DFT results

At the r2SCAN ΔSCF on r2SCAN+rVV10 geometries level, a Cl atom (in ClH2NOV; bonded to V) of the adsorbed product of the step O-VOCl2* + NH3 → O-VOCl(NH2)* + HCl (earlier: VOCl3 binds at O-H and loses Cl as HCl) on α-cristobalite SiO$_{2}$(101) surface with 4.9 single silanol groups per nm² (at a coverage of 0.61/nm²) (remark: its lab check passed, but had no case like this; the product may have lower forms) shows a Cl 2p3/2 binding energy (referenced to the vacuum level of the adsorbate-free surface, calibrated to one measured line) of 204.94 eV.
According to PBEsol ΔSCF on r2SCAN+rVV10 geometries, a Cl atom (bonded to Ge of the surface; accepting an H bond from O) of reacted HCl (split into Cl (on Ge) and H2O (with OH from the slab, with no bond to the surface)) on Ge(100)-(2×1), with one OH and one H on each dimer, and every OH on the same side of the row (coverage 0.78 per nm²) (remark: other products may be lower) has a Cl 2p3/2 binding energy (referenced to the vacuum level of the adsorbate-free surface, calibrated to one measured line) of 203.52 eV.